HSE06 predicts that ZnK2Se2 (Ibam) (using the K2ZnTe2 cell parameters) has a calculated direct band gap of 2.470 eV.
LAK gives Al2GaScN4 (Pmm2) ((001)-plane biaxial strain: +1.5%) a calculated direct band gap of 3.463 eV.
HSE06 predicts that CaSeO4 (I-4) has a calculated direct band gap of 6.244 eV.
HSE06 gives ZnCd3Mg2O6 (C2) a calculated direct band gap of 2.455 eV.
Experiment gives unstrained GaN (P63mc) a band gap of 3.4 eV (bulk). B3LYP predicts that wurtzite GaN (uniaxially strained by -2.4% along [1-100]) has a calculated direct band gap of 3.523 eV.
DD-r²SCANH gives ZnMgGeS4 (I-4) (uniaxially strained by -1.2% along [110]) a calculated direct band gap of 4.150 eV.
PBEsol predicts that Cd3Mg2SeTe4 (R3m) ((10-10)-plane biaxial strain: +1.6%) has a calculated direct band gap of 0.464 eV.
As measured, unstrained ZnO (zinc blende, F-43m) has a band gap of 3.27 eV. DD-RSH-CAM predicts that ZnO (F-43m) (-2.4% uniaxial strain along [110], other dimensions held) has a calculated direct band gap of 3.808 eV.
DSH predicts that Hf2N2Se (P63/mmc) (+1.5% biaxial strain in the (0001) plane) has a calculated direct band gap of 2.788 eV.
r2SCAN predicts that HgZn2Te3 (Imm2) has a calculated direct band gap of 0.870 eV.
DD-r²SCANH predicts that SeO2 (Pmc21) (uniaxially strained by +3% along [010]) has a calculated direct band gap of 6.792 eV.
DD-r²SCANH gives Ac2O3 (P-3m1) (under an applied pressure of 4 GPa) a calculated direct band gap of 6.156 eV.